NaLiNb2O6 (space group R3), N-on-O substitution (4-fold site), substituted fraction x = 1/24; PBE (remark: doubtful: it includes the strain energy of another functional's geometry); substitution energy 4.94 eV
MgCdB4H16 (space group Cmm2); WC (remark: doubtful: it includes the strain energy of another functional's geometry); enthalpy of mixing ΔH_mix from the P42nm end members MgB2H8 and CdB2H8 0.652 meV/atom
(0001)-oriented silver arsenide surface (space group P63/mmc), 4.8 Å slab; PBE; average nearest-neighbor distance ⟨d_NN⟩ 2.871 angstrom; slab thickness between the outermost nuclei 2.392 angstrom; minimum distance between any two atoms 2.871 angstrom
TaNb2Ge6 (space group C222); PBEsol; ΔE_f -0.42 eV atom⁻¹